DFT (r2SCAN) gives Cu substituting for Ni at the Σ7 (321)[-111] symmetric tilt grain boundary in CsCl-type NiAl (replacing nickel 0.6 Å from the grain-boundary plane, one solute atom for every 0.92 nm²) (remark: not checked against measurements) a segregation energy from a substitutional site in bulk NiAl (negative if bound) of -0.02 eV.

DFT (r2SCAN) predicts that the NiAl(110)/O-terminated α-quartz SiO2(0001) coincidence interface with Mn substituted on Ni sites (on the most open Ni position, 1 solute per 1.74 nm², 15:8 surface-cell ratio, 30° in-plane rotation, SiO2 under 2.9% and 0.8% strain) (remark: not checked against measurements; an idealized interface, with no sites tried inside the SiO2; the partner has distorted) has a segregation energy from a substitutional site in bulk NiAl (negative if bound) of -0.56 eV.